First-principles data

Formula, Symmetry, System, Theory, Remark, Result
CuAlS2 (110)/InSb (110) stack, -, -, r2SCAN+rVV10, -, interfacial work of separation 0.317 J/m^2; shortest distance across the interface 2.65 Å; interface dipole 0.794 eV
CuAlTe2 (001) deposited on Sr4P2O (110), -, -, r2SCAN+rVV10 with HSE06 band edges, -, band offset VBM(CuAlTe2) − VBM(Sr4P2O) -0.751 eV; band offset CBM(CuAlTe2) − CBM(Sr4P2O) -0.546 eV
"BeSe (100)/Cu2ZnSnS4 (001) stack, fit 3", -, -, r2SCAN+rVV10, -, interfacial work of separation 1.70 J/m^2; shortest distance across the interface 2.04 Å
F-43m ZnS(100) on I4/mmm Ca4Sb2O(001), -, -, r2SCAN+rVV10 with HSE06 band edges, -, band offset VBM(ZnS) − VBM(Ca4Sb2O) -1.88 eV; band offset CBM(ZnS) − CBM(Ca4Sb2O) 0.161 eV
LaOBr (001)/CoCr2O4 (100) stack, -, -, r2SCAN+rVV10, -, shortest distance across the interface 2.42 Å; interface dipole 0.0234 eV
"InxGa1−xAs (x = 0.875)/AlAs1−xSbx (x = 0.5) heterojunction, strained to In0.625Al0.375As (110)", -, -, HSE06+SOC, -, band offset CBM(AlAs0.5Sb0.5) − CBM(In0.875Ga0.125As) 1.03 eV; band offset VBM(In0.875Ga0.125As) − VBM(AlAs0.5Sb0.5) 0.152 eV; computed energy gap of In0.875Ga0.125As 0.399 eV; computed energy gap of AlAs0.5Sb0.5 1.58 eV
Pt3Ni/a-HfO2, -, -, r2SCAN with HSE06 band edges, a learned potential made the glass; doubtful, Schottky barrier Φ_p 2.90 eV
DyAlCO, P63mc, -, r²SCAN, 4f moments left out, magnetic moment per atom 0.0 Bohr magnetons per atom
NiB (110)/AlInN2 (100) [wurtzite (11-20)], -, -, r2SCAN+rVV10 with HSE06 band edges, this method failed a lab check: a barrier's change between two metals on one substrate, Schottky barrier Φ_n 0.323 eV; Schottky barrier Φ_p 2.19 eV
P4/nmm Bi2OS2(001) on F-43m GaSb(100), -, -, r2SCAN+rVV10, -, interfacial work of separation 0.386 J/m^2; shortest distance across the interface 2.54 Å; interface dipole -0.357 eV
Ca3Hg2, P4/mbm, (211) surface, r²SCAN, -, E_surf 0.7 J/m^2
YNiSb (100)/LaCuOS (001) stack, -, -, r2SCAN+rVV10, -, interfacial work of separation 1.94 J/m^2; shortest distance across the interface 2.21 Å; interface dipole -0.213 eV
"In (101)/CuAl2 (101) stack, fit 4", -, -, r2SCAN+rVV10, -, interfacial work of separation 1.44 J/m^2; shortest distance across the interface 2.68 Å; work function difference (In minus CuAl2) -0.765 eV
TiN (100)/AlInP2 (100) [zincblende (110)], -, -, r2SCAN+rVV10 with HSE06 band edges, this method failed a lab check: a barrier's change between two metals on one substrate, Schottky barrier Φ_n 0.827 eV; Schottky barrier Φ_p 1.36 eV
P63/mmc Nb2GaC(0001) on R3m BaTiO3(11-20), -, -, r2SCAN+rVV10 with HSE06 band edges, this method failed a lab check: a barrier's change between two metals on one substrate, Schottky barrier Φ_n 0.233 eV; Schottky barrier Φ_p 3.43 eV
R3m InSe(0001) on Fm-3m Rb2TeCl6(111), -, -, r2SCAN+rVV10, -, interfacial work of separation 0.214 J/m^2; shortest distance across the interface 3.53 Å; interface dipole 0.228 eV
cubic CdSe (110) deposited on SiC (110) [F-43m], -, -, r2SCAN+rVV10 with HSE06 band edges, -, band offset VBM(CdSe) − VBM(SiC) 0.0539 eV; band offset CBM(CdSe) − CBM(SiC) -0.780 eV
hexagonal CdSe (11-20)/CaWO4 (001) stack, -, -, r2SCAN+rVV10, -, interfacial work of separation 0.534 J/m^2; shortest distance across the interface 2.41 Å; interface dipole 0.413 eV
δ-NbN (100)/Rb2HgO2 (001) stack, -, -, r2SCAN+rVV10, -, shortest distance across the interface 3.13 Å; interface dipole 0.948 eV
HfC (100)/BAs (110) stack, -, -, r2SCAN+rVV10, this method failed a lab check: work of separation, interfacial work of separation 1.69 J/m^2
ZrAuGa, P-6m2, (0001) surface, r²SCAN, -, E_surf 1.7 J/m^2
Ca3VN3 (100)/Lu2O3 (100) stack, -, -, r2SCAN+rVV10, -, interfacial work of separation 2.25 J/m^2; shortest distance across the interface 2.19 Å; interface dipole -0.000289 eV
YPt2 (100)/CaMoO4 (001), -, -, r2SCAN+rVV10 with HSE06 band edges, this method failed a lab check: a barrier's change between two metals on one substrate, Schottky barrier Φ_n 0.438 eV; Schottky barrier Φ_p 4.38 eV
cubic C (110)/trigonal SiO2 (01-11) stack, -, -, r2SCAN+rVV10, -, shortest distance across the interface 1.40 Å
"In0.625Ga0.375As0.25P0.75/InxAl1−xAs (x = 0.625) heterojunction, strained to In0.625Al0.375As (001)", -, -, HSE06+SOC, -, band offset CBM(In0.625Al0.375As) − CBM(In0.625Ga0.375As0.25P0.75) 0.0755 eV; band offset VBM(In0.625Ga0.375As0.25P0.75) − VBM(In0.625Al0.375As) 0.0125 eV; computed energy gap of In0.625Ga0.375As0.25P0.75 1.05 eV; computed energy gap of In0.625Al0.375As 1.13 eV
SnF4 (001) deposited on Gd3BiO3 (100), -, -, r2SCAN+rVV10 with HSE06 band edges, 4f levels left out, band offset VBM(SnF4) − VBM(Gd3BiO3) -6.58 eV; band offset CBM(SnF4) − CBM(Gd3BiO3) -1.66 eV
Sb(0001) on BiOCl(001) (matlockite structure), -, -, r2SCAN+rVV10 with HSE06 band edges, -, Schottky barrier Φ_n 0.162 eV
F-43m BeTe(110) on R-3c AlF3(10-14), -, -, r2SCAN+rVV10, -, interfacial work of separation 0.745 J/m^2; shortest distance across the interface 1.57 Å; interface dipole -1.12 eV
WSe2 (0001)/YN (100) stack, -, -, r2SCAN+rVV10, -, interfacial work of separation 0.506 J/m^2; shortest distance across the interface 3.21 Å; interface dipole 0.520 eV
Li (110)/Sr3GeO (100) stack, -, -, r2SCAN+rVV10, -, shortest distance across the interface 1.89 Å; interface dipole 1.46 eV
La2O2Te (102) deposited on Li3P (10-10), -, -, r2SCAN+rVV10 with HSE06 band edges, -, band offset VBM(La2O2Te) − VBM(Li3P) -0.241 eV; band offset CBM(La2O2Te) − CBM(Li3P) 1.09 eV
In2O3 (0001) (corundum structure) with a Pd (001) overlayer, -, -, r2SCAN+rVV10 with HSE06 band edges, -, Schottky barrier Φ_n 0.310 eV